{"compound": "reaction Ir(CO)* → Ir* + CO* on Ir(111) precovered with 5.8 CO per nm²", "system": "supercell area of 1.03 nm²", "method": "rev-vdW-DF2", "d(Ir–C) at the transition state for the bond being cleaved [angstrom]": 2.52, "ν‡ (magnitude of the imaginary frequency, fixed slab) [cm⁻¹]": 127, "transition-state net Bader charge of the adsorbate [e]": -0.18, "zero-point vibrational energy correction to the forward reaction barrier [eV]": -0.02}
{"compound": "Ir(cyclo[CH2CH2CHCHCH2CHCHCH])* → Ir* + cyclo[CH2CH2CHCHCH2CHCHCH]* on Al/Ir-terminated IrAl(110)", "method": "rev-vdW-DF2", "d(Ir–C) at the transition state for the bond being cleaved [angstrom]": 2.91, "ν‡ (magnitude of the imaginary frequency, fixed slab) [cm⁻¹]": 43, "transition-state net Bader charge of the adsorbate [e]": -1.47, "zero-point vibrational energy correction to the forward reaction barrier [eV]": -0.16}
{"compound": "surface reaction Ir(CH2CHCH2)(CO)3(ads) + H(ads) → Ir(CO)3(ads) + CH3CHCH2(ads) on Si-terminated IrSi(011) (lattice parameters b < a < c)", "method": "rev-vdW-DF2", "remark": "a much lower path may exist; DFT didn't follow the whole path", "d(Ir–C) at the transition state for the bond being cleaved [angstrom]": 2.19, "transition-state C–H distance for the bond being formed [angstrom]": 3.23, "ν‡ (magnitude of the imaginary frequency, fixed slab) [cm⁻¹]": 161, "transition-state net Bader charge of the adsorbate [e]": -1.96, "zero-point vibrational energy correction to the forward reaction barrier [eV]": -0.03}